Computed values

When the 193Ir Mössbauer spectrum of Sr2ScIr4Ge3 [P-4m2] is calculated with r2SCAN meta-GGA, the average Mössbauer isomer shift (IS) referenced to iridium metal is 0.39 mm/s.

We ran r2SCAN meta-GGA on monoclinic CaAg<sub>11</sub>Al [C2/m] and found that its absorption cross section per particle volume (C<sub>abs</sub>/V) for a small sphere immersed in water, 400 to 700 nm is 28 μm²/μm³ and its absorption cross section per particle volume (C<sub>abs</sub>/V) for a small sphere immersed in water, 700 to 1350 nm is 2.1 μm²/μm³.

When monoclinic CsCu<sub>2</sub>BrCl<sub>2</sub> [P2<sub>1</sub>/m] is calculated with r2SCAN+rVV10 shifted to the HSE06 gap, the n (λ = 589 nm, E nearly ⊥ ab) is 1.87, the principal refractive index at 589 nm (4° from a) is 1.91 and the real part of the refractive index for E ∥ b at 589 nm is 1.92.

When rhombohedral Y<sub>4</sub>Ir<sub>3</sub> [R-3m] is calculated with r2SCAN meta-GGA, the absorption cross section per particle volume (C<sub>abs</sub>/V) for a small sphere immersed in water, 400 to 700 nm is 20 μm²/μm³ and the absorption cross section per particle volume (C<sub>abs</sub>/V) for a small sphere immersed in water, 700 to 1350 nm is 4.8 μm²/μm³.

We ran r2SCAN meta-GGA on SrHF [P4/nmm] and found that its in-plane (ab) hole effective mass is 1.1 mₑ and its hole eff. mass (c direction) is 1.4 mₑ.

When rhombohedral SrPbU<sub>2</sub>O<sub>8</sub> [R-3m] is calculated with r2SCAN meta-GGA, the E above hull is 9 meV atom⁻¹, the E<sub>coh</sub> per atom is 6.24 eV/atom, the mass density is 8.95 g/cm³ and the SOC-corrected formation energy is -3.056 eV/atom.

When TiNiRuPt [Pmmm] is calculated with r2SCAN meta-GGA, the avg. Bader charge (Ti) is 1.55 e, the avg. Bader charge (Ni) is -0.07 e, the avg. Bader charge (Ru) is -0.40 e and the avg. Bader charge (Pt) is -1.07 e.

When tetragonal La<sub>6</sub>Co<sub>13</sub>Bi [I4/mcm] is calculated with r2SCAN meta-GGA, the net magnetization is 1.0 μ_B/atom.

We ran r2SCAN+rVV10 on orthorhombic Cm<sub>4</sub>O<sub>3</sub>Br<sub>4</sub> [Pmm2] and found that its mean Bader volume per curium atom is 20.4 Å^3, its ⟨V<sub>Bader</sub>⟩(O) is 11.9 Å^3 and its ⟨V<sub>Bader</sub>⟩(Br) is 31.6 Å^3.

We ran r2SCAN meta-GGA on orthorhombic MgCoIn<sub>2</sub> [Cmcm] and found that its Co 3d contribution to N(E<sub>F</sub>) in states per eV per Co atom is 0.40, its In 5s contribution to N(E<sub>F</sub>) in states per eV per In atom is 0.044 and its In 5p contribution to N(E<sub>F</sub>) in states per eV per In atom is 0.27.

When orthorhombic Sc<sub>6</sub>MgNi<sub>2</sub> [Immm] is calculated with r2SCAN meta-GGA, the ⟨V<sub>Bader</sub>⟩(Sc) is 16.7 Å^3, the ⟨V<sub>Bader</sub>⟩(Mg) is 30.2 Å^3 and the ⟨V<sub>Bader</sub>⟩(Ni) is 27.9 Å^3.

When monoclinic Ba<sub>8</sub>IrIn<sub>2</sub> [C2/m] is calculated with r2SCAN meta-GGA, the μ_Ir is -0.07 μ_B.

We ran r2SCAN+rVV10 on triclinic P<sub>2</sub>Br<sub>4</sub> (diphosphorus tetrabromide) [P-1] and found that its electron effective mass is 1.20 mₑ.

When Y8PdS3 [P63mc] is calculated with r2SCAN+rVV10, the net magnetization is 0.0 μ_B/atom.

When Ca2AgWO6 [P21/c] is calculated with r2SCAN meta-GGA, the ⟨V<sub>Bader</sub>⟩(Ag) is 14.9 Å^3, the ⟨V<sub>Bader</sub>⟩(Ca) is 11.6 Å^3, the ⟨V<sub>Bader</sub>⟩(W) is 8.6 Å^3 and the ⟨V<sub>Bader</sub>⟩(O) is 13.1 Å^3.

We ran r2SCAN+rVV10 on triclinic C<sub>16</sub>H<sub>22</sub>STi [P-1] and found that its electron effective mass is 19.00 mₑ.

When triclinic CdAuO<sub>2</sub> [P-1] is calculated with r2SCAN meta-GGA, the formation energy is -0.7 eV/atom.

We ran r2SCAN+rVV10 on tetragonal KAlSiS<sub>4</sub> [I-4] and found that its avg. Bader charge (K) is 0.82 e, its avg. Bader charge (Al) is 2.34 e, its avg. Bader charge (Si) is 2.65 e and its avg. Bader charge (S) is -1.45 e.

When tetragonal Zr<sub>2</sub>AgAu [P4mm] is calculated with r2SCAN meta-GGA, the mean imaginary part of the interband dielectric function from 800 to 2500 nm is 19.

When cubic NiPdZnGa [F-43m] is calculated with r2SCAN meta-GGA, the absorption cross section per particle volume (C<sub>abs</sub>/V) for a small sphere immersed in water, 400 to 700 nm is 25 μm²/μm³ and the absorption cross section per particle volume (C<sub>abs</sub>/V) for a small sphere immersed in water, 700 to 1350 nm is 6.4 μm²/μm³.

When trigonal KAgPuCl<sub>6</sub> [P-31c] is calculated with r2SCAN+U, the depth of the other spin channel's band edge below the valence band maximum is 0.09 eV and the conduction band edge splitting ΔE<sub>c</sub> between spin channels is 1.11 eV.

We ran r2SCAN meta-GGA on beta-AgCuPO<sub>4</sub> and found that its n-type DOS effective mass is 21 mₑ, its 300 K effective density of conduction-band states N<sub>C</sub> is 2.4e+21 cm⁻³, its gap to the next-higher conduction band in the same spin channel is 0.00 eV, its hole effective mass m<sub>h</sub>* is 6.4 mₑ, its m<sub>dh</sub>* is 9.2 mₑ and its valence band effective density of states N<sub>v</sub> at 300 K is 7e+20 cm⁻³.

When rhombohedral Y<sub>2</sub>CoAl<sub>3</sub> [R-3m] is calculated with r2SCAN meta-GGA, the average spin moment per Co atom including induced moments is 1.05 μ_B.

When orthorhombic La<sub>3</sub>Pt<sub>4</sub>In<sub>4</sub> [Immm] is calculated with r2SCAN meta-GGA, the single-crystal elastic constant C11 is 122 GPa, the single-crystal elastic constant C12 is 100 GPa, the single-crystal elastic constant C13 is 95.0 GPa, the single-crystal elastic constant C22 is 125 GPa, the single-crystal elastic constant C23 is 69.4 GPa and the single-crystal elastic constant C33 is 126 GPa.

We ran r2SCAN+SOC on orthorhombic Ag<sub>3</sub>At<sub>2</sub>Cl [Imm2] and found that its valence-band spin splitting is 280 meV, its valence-band linear Rashba/Dresselhaus spin-splitting coefficient is 0.92 eV Å, its conduction-electron spin splitting is 17 meV and its conduction-band spin-splitting coefficient α is 0.74 eV Å.

When antiperovskite Mn3AgN [Pm-3m] is calculated with r2SCAN meta-GGA, the density of states at the Fermi level is 0.25 per eV per atom.

When Hf3Ni2Cu4 [P-62m] is calculated with r2SCAN meta-GGA, the smallest copper–copper separation d<sub>min</sub> is 2.41 Å, the NN Ni–Cu separation is 2.53 Å and the NN Hf–Ni separation is 2.63 Å.

When orthorhombic RuSeS [Fdd2] is calculated with HSE06 hybrid DFT, the computed minimum direct energy gap is 1.93 eV and the bandgap calculated with spin–orbit coupling (SOC) is 1.42 eV.

When orthorhombic Mg<sub>2</sub>Rh<sub>3</sub>Si [Cmmm] is calculated with r2SCAN meta-GGA, the Im ε<sub>inter</sub> at ħω = 0.5 eV is 27, the Im ε<sub>inter</sub> at ħω = 0.75 eV is 29, the Im ε<sub>inter</sub> at ħω = 1 eV is 27, the Im ε<sub>inter</sub> at ħω = 1.25 eV is 24, the Im ε<sub>inter</sub> at ħω = 1.5 eV is 23 and the Im ε<sub>inter</sub> at ħω = 2 eV is 17.

We ran r2SCAN+SOC on rhombohedral Rb<sub>2</sub>KAg<sub>3</sub>As<sub>2</sub> [R-3m] and found that its valence-band spin splitting is 0.00 meV, its valence-band linear Rashba/Dresselhaus spin-splitting coefficient is 0.00 eV Å, its conduction-electron spin splitting is 0.00 meV and its conduction-band spin-splitting coefficient α is 0.00 eV Å.

We ran r2SCAN meta-GGA on rhombohedral La<sub>2</sub>Al<sub>3</sub>Ge [R-3m] and found that its Drude plasma frequency is 3.38 eV, its root mean square (RMS) electron velocity on the Fermi surface is 4.65 ×10⁵ m/s, its resistivity–mean free path product (ρλ) is 21.5 ×10⁻¹⁶ Ω m², its smallest intraband plasma frequency is 3.08 eV, its Drude plasma energy (maximum over directions) is 3.52 eV and its product of resistivity and electron mean free path along the most favourable axis is 19.7 ×10⁻¹⁶ Ω m².

When monoclinic CrTaSe<sub>4</sub> [P2/m] is calculated with r2SCAN+rVV10, the magnitude of C<sub>Q</sub>(Ta) is 991 MHz and the highest nuclear quadrupole resonance frequency of tantalum is 190 MHz.